Computed values

We ran r²SCAN on AgPd6Rh (C2/m, no. 12) and found that its mean net atomic charge of Rh from Bader analysis is 0.16 e, its mean net atomic charge of Pd from Bader analysis is -0.05 e and its mean net atomic charge of Ag from Bader analysis is 0.14 e.
We ran r²SCAN on Al4Co2Sc5 (Pbam, no. 55) and found that its mean net atomic charge of Sc from Bader analysis is 1.38 e, its mean net atomic charge of Co from Bader analysis is -1.85 e and its mean net atomic charge of Al from Bader analysis is -0.80 e.
When AlLa3O6 (Cmc21, no. 36) is calculated with r²SCAN, the mean net atomic charge of La from Bader analysis is 2.14 e, the mean net atomic charge of Al from Bader analysis is 2.54 e and the mean net atomic charge of O from Bader analysis is -1.49 e.
When Sr3Fe2Ge3O12 (Ia-3d) is calculated with r2SCAN+U, the mean net atomic charge of Sr from Bader analysis is 1.63 e, the mean net atomic charge of Fe from Bader analysis is 1.99 e, the mean net atomic charge of Ge from Bader analysis is 2.42 e and the mean net atomic charge of O from Bader analysis is -1.34 e.
We ran r²SCAN on Y4ZrAg5 (P4/mmm) and found that its mean net atomic charge of Y from Bader analysis is 1.58 e, its mean net atomic charge of Zr from Bader analysis is 1.23 e and its mean net atomic charge of Ag from Bader analysis is -1.51 e.
We ran r2SCAN+rVV10 on C13H13AgN6O4 (P-1, no. 2) and found that its mean net atomic charge of Ag from Bader analysis is 0.65 e, its mean net atomic charge of C from Bader analysis is 0.42 e, its mean net atomic charge of O from Bader analysis is -0.62 e, its mean net atomic charge of N from Bader analysis is -0.84 e and its mean net atomic charge of H from Bader analysis is 0.11 e.
When Ti5Co6Al (Immm) is calculated with r²SCAN, the mean net atomic charge of Ti from Bader analysis is 1.35 e, the mean net atomic charge of Co from Bader analysis is -1.36 e and the mean net atomic charge of Al from Bader analysis is 1.42 e.
When AlCrO6Y2 (P21/c, no. 14) is calculated with r2SCAN+U, the mean net atomic charge of Y from Bader analysis is 2.24 e, the mean net atomic charge of Al from Bader analysis is 2.59 e, the mean net atomic charge of Cr from Bader analysis is 1.85 e and the mean net atomic charge of O from Bader analysis is -1.48 e.
When TiRu3Be8 (P3m1) is calculated with r²SCAN, the mean net atomic charge of Ti from Bader analysis is 1.39 e and the mean net atomic charge of Ru from Bader analysis is -2.30 e.
We ran r²SCAN on Zr2Pd3Zn (P4mm) and found that its mean net atomic charge of Zr from Bader analysis is 1.67 e, its mean net atomic charge of Pd from Bader analysis is -1.03 e and its mean net atomic charge of Zn from Bader analysis is -0.26 e.
We ran r²SCAN on NiP2RuSr (I-4m2, no. 119) and found that its mean net atomic charge of Sr from Bader analysis is 1.43 e, its mean net atomic charge of Ni from Bader analysis is 0.13 e, its mean net atomic charge of Ru from Bader analysis is -0.11 e and its mean net atomic charge of P from Bader analysis is -0.72 e.
We ran r²SCAN on B2K2S7 (C2/c, no. 15) and found that its mean net atomic charge of K from Bader analysis is 0.85 e, its mean net atomic charge of B from Bader analysis is 1.66 e and its mean net atomic charge of S from Bader analysis is -0.72 e.
When Ni3Rh8 (C2/m, no. 12) is calculated with r²SCAN, the mean net atomic charge of Ni from Bader analysis is 0.21 e and the mean net atomic charge of Rh from Bader analysis is -0.08 e.
When NiPt3Zn2 (P4/mmm) is calculated with r²SCAN, the mean net atomic charge of Ni from Bader analysis is 0.45 e, the mean net atomic charge of Pt from Bader analysis is -0.60 e and the mean net atomic charge of Zn from Bader analysis is 0.68 e.
We ran r²SCAN on PPd5Sn (P4/mmm, no. 123) and found that its mean net atomic charge of Pd from Bader analysis is -0.17 e, its mean net atomic charge of Sn from Bader analysis is 0.81 e and its mean net atomic charge of P from Bader analysis is 0.03 e.
When C3CdN3RbS3 (P21/c, no. 14) is calculated with r²SCAN, the mean net atomic charge of Rb from Bader analysis is 0.89 e, the mean net atomic charge of Cd from Bader analysis is 1.25 e, the mean net atomic charge of C from Bader analysis is 0.56 e, the mean net atomic charge of N from Bader analysis is -1.41 e and the mean net atomic charge of S from Bader analysis is 0.14 e.
When Ga2LaMgZn (I-4m2, no. 119) is calculated with r²SCAN, the mean net atomic charge of La from Bader analysis is 1.43 e, the mean net atomic charge of Mg from Bader analysis is 1.48 e, the mean net atomic charge of Zn from Bader analysis is -0.43 e and the mean net atomic charge of Ga from Bader analysis is -1.24 e.
We ran r²SCAN on Ti2MoB2 (P4/mbm) and found that its mean net atomic charge of Ti from Bader analysis is 1.42 e, its mean net atomic charge of Mo from Bader analysis is -0.22 e and its mean net atomic charge of B from Bader analysis is -1.31 e.
When Cr3Ni2Rh6 (P-1) is calculated with r²SCAN, the mean net atomic charge of Cr from Bader analysis is 0.87 e, the mean net atomic charge of Ni from Bader analysis is -0.07 e and the mean net atomic charge of Rh from Bader analysis is -0.41 e.
When C15H18O7 (P21, no. 4) is calculated with r2SCAN+rVV10, the mean net atomic charge of C from Bader analysis is 0.40 e, the mean net atomic charge of H from Bader analysis is 0.13 e and the mean net atomic charge of O from Bader analysis is -1.18 e.
When BaCaInZn (F-43m, no. 216) is calculated with r²SCAN, the mean net atomic charge of Ba from Bader analysis is 1.04 e, the mean net atomic charge of Ca from Bader analysis is 1.33 e, the mean net atomic charge of Zn from Bader analysis is -0.92 e and the mean net atomic charge of In from Bader analysis is -1.45 e.
We ran r²SCAN on RbYSi2O6 (C2/c) and found that its mean net atomic charge of Rb from Bader analysis is 0.85 e, its mean net atomic charge of Y from Bader analysis is 2.30 e, its mean net atomic charge of Si from Bader analysis is 3.32 e and its mean net atomic charge of O from Bader analysis is -1.63 e.
We ran r2SCAN+rVV10 on SiTe3Tl3 (P-1, no. 2) and found that its mean net atomic charge of Tl from Bader analysis is 0.44 e, its mean net atomic charge of Si from Bader analysis is 0.71 e and its mean net atomic charge of Te from Bader analysis is -0.68 e.
When Au6GeSn2 (C2/m, no. 12) is calculated with r²SCAN, the mean net atomic charge of Au from Bader analysis is -0.35 e, the mean net atomic charge of Sn from Bader analysis is 0.77 e and the mean net atomic charge of Ge from Bader analysis is 0.55 e.
We ran r²SCAN on LaPt2SbAs (P4/nmm) and found that its mean net atomic charge of La from Bader analysis is 1.67 e, its mean net atomic charge of Pt from Bader analysis is -0.93 e, its mean net atomic charge of Sb from Bader analysis is 0.30 e and its mean net atomic charge of As from Bader analysis is -0.11 e.
When Ca2Ir3Ni (R-3m, no. 166) is calculated with r²SCAN, the mean net atomic charge of Ca from Bader analysis is 1.35 e, the mean net atomic charge of Ni from Bader analysis is -0.12 e and the mean net atomic charge of Ir from Bader analysis is -0.86 e.
We ran r²SCAN on MoNb10 (C2/m, no. 12) and found that its mean net atomic charge of Nb from Bader analysis is 0.08 e and its mean net atomic charge of Mo from Bader analysis is -0.76 e.
We ran r2SCAN+rVV10 on IrLa3Se2 (Fddd, no. 70) and found that its mean net atomic charge of La from Bader analysis is 1.57 e, its mean net atomic charge of Ir from Bader analysis is -1.99 e and its mean net atomic charge of Se from Bader analysis is -1.37 e.
We ran r²SCAN on AuGaV6 (Pm-3, no. 200) and found that its mean net atomic charge of V from Bader analysis is 0.54 e, its mean net atomic charge of Au from Bader analysis is -2.05 e and its mean net atomic charge of Ga from Bader analysis is -1.18 e.
We ran r²SCAN on Ge2La3Ni4Si2 (Immm, no. 71) and found that its mean net atomic charge of La from Bader analysis is 1.52 e, its mean net atomic charge of Ni from Bader analysis is -0.57 e, its mean net atomic charge of Ge from Bader analysis is -0.91 e and its mean net atomic charge of Si from Bader analysis is -0.23 e.
We ran r²SCAN on Pd6AgAu (P4/mmm) and found that its mean net atomic charge of Pd from Bader analysis is 0.00 e, its mean net atomic charge of Ag from Bader analysis is 0.16 e and its mean net atomic charge of Au from Bader analysis is -0.15 e.
We ran r²SCAN on AlCa2Si3 (Imm2, no. 44) and found that its mean net atomic charge of Ca from Bader analysis is 1.35 e, its mean net atomic charge of Al from Bader analysis is 1.17 e and its mean net atomic charge of Si from Bader analysis is -1.29 e.